Calculated properties

At the r²SCAN+U level, trirutile FeTa₂O₆ (at 600 K) shows an ω at 50% κph accumulation (100 nm grains) of 86 cm^-1 and an ω at 90% κph accumulation (100 nm grains) of 319 cm^-1.

At the DFT (r2SCAN) level, BaNd₂PdO₅ (P4/mbm, no. 127) (at 300 K) shows an ω at 50% κph accumulation (100 nm grains) of 91 cm^-1 and an ω at 90% κph accumulation (100 nm grains) of 319 cm^-1.

According to r²SCAN+U, CaCoP₂O₇ (P1̄, no. 2) (at 300 K) has an ω at 50% κph accumulation (100 nm grains) of 95 cm^-1 and an ω at 90% κph accumulation (100 nm grains) of 321 cm^-1.

At the DFT (r2SCAN) level, SrAl2S4 (Fddd) (at 300 K) shows an ω at 50% κph accumulation (100 nm grains) of 58 cm^-1 and an ω at 90% κph accumulation (100 nm grains) of 235 cm^-1.

According to r²SCAN+rVV10, CsAuS (Cmcm) (at 300 K) has an ω at 50% κph accumulation (100 nm grains) of 30 cm^-1 and an ω at 90% κph accumulation (100 nm grains) of 66 cm^-1.

At the DFT (r2SCAN) level, Na₃AuO₂ (P4₂/mnm, no. 136) (at 300 K) shows an ω at 50% κph accumulation (100 nm grains) of 49 cm^-1 and an ω at 90% κph accumulation (100 nm grains) of 240 cm^-1.

At the DFT (r2SCAN) level, NaNiH3 (Pm-3m) (at 300 K) shows an ω at 50% κph accumulation (100 nm grains) of 160 cm^-1 and an ω at 90% κph accumulation (100 nm grains) of 236 cm^-1.

According to DFT (r2SCAN), Er(SeO3)Cl (Pnma) (at 300 K) has an ω at 50% κph accumulation (100 nm grains) of 48 cm^-1 and an ω at 90% κph accumulation (100 nm grains) of 172 cm^-1.

According to DFT (r2SCAN), LiEuP4O12 (C2/c) (at 600 K) has an ω at 50% κph accumulation (100 nm grains) of 59 cm^-1 and an ω at 90% κph accumulation (100 nm grains) of 566 cm^-1.

At the r²SCAN+U+rVV10 level, CdCl2-type MnCl₂ (at 300 K) shows an ω at 50% κph accumulation (100 nm grains) of 69 cm^-1 and an ω at 90% κph accumulation (100 nm grains) of 157 cm^-1.

At the r²SCAN+U level, SrCo₂(AsO₄)₂ (P1̄, no. 2) (at 300 K) shows an ω at 50% κph accumulation (100 nm grains) of 52 cm^-1 and an ω at 90% κph accumulation (100 nm grains) of 196 cm^-1.

According to r²SCAN+rVV10, BaRuCl₆ (C2/c, no. 15) (at 300 K) has an ω at 50% κph accumulation (100 nm grains) of 30 cm^-1 and an ω at 90% κph accumulation (100 nm grains) of 68 cm^-1.